| formula | case | theory | zero-point energy [eV] | lowest harmonic wavenumber [cm-1] | highest harmonic wavenumber [cm-1] |
|---|---|---|---|---|---|
| gaseous RuH2F2⁺ | quartet, rearranged, cation of: difluorodihydridoruthenium | ωB97X-D3(BJ) | 0.544 | 116 | 3876 |